Compound; System; Method; Remark; Bader charge of Hf (ground state) [e]; Bader charge of Hf (with the core hole, counting its charge) [e]
aminated m-HfO2(001) surface with bridging NH2 and bridging OH coverages of 3.8 and 3.8 nm⁻², respectively; "surface Hf atom (bonded to 5 O and N, and to N of the adsorbate; 1.2 Å below the adsorbate-free surface's top heavy atom) beside intact adsorbed aniline, surface coverage 0.95 nm⁻²"; r2SCAN on r2SCAN+rVV10 geometries; the surface is metastable, as it has a lower form; 2.59; 2.71